First-principles data

Calculations on the reaction Ru(tmm)(CO)3 → Ru(tmm)(CO)2* + CO* (Ru(tmm)(CO)3 = tricarbonyl(trimethylenemethane)ruthenium) at a full inhibitor layer of (3-aminopropyl)triethoxysilane (bound by APTES → SiC9H22NO3* + ½ H2; 1.3 per nm²), less one molecule per cell, on bare (0001) face of ruthenium (1.57 nm² cell) with optB88-vdW//r²SCAN+rVV10 (remark: not checked against measurements; from a constrained structure, not a true saddle) yield a transition-state energy referenced to the reactants at infinite separation of -3.30 eV and an increase in TS energy caused by the inhibitor, relative to the uninhibited surface, each at its best site of -0.15 eV.

With ωB97M-V//r²SCAN+rVV10, we obtain for the reaction O-H* + InMe3 → O-InMe2* + CH4 (InMe3 = trimethylindium) at a full inhibitor layer of aniline (bound by aniline + OH* → C6H6N* + H2O; 4.2 per nm²) on a-HfO₂ (6.7 OH/nm²) (1.19 nm² cell) (remark: not checked against measurements; one patch of a glass that a learned potential made) a transition-state energy referenced to the reactants at infinite separation of 0.82 eV, an energy barrier with respect to the adsorbed state of 1.54 eV, an increase in TS energy caused by the inhibitor, relative to the uninhibited surface, each at its best site of 1.41 eV, a ΔE_r for forming the adsorbed products from the non-interacting reactants of -1.16 eV and a net reaction energy with reactants and products at infinite separation of -1.58 eV.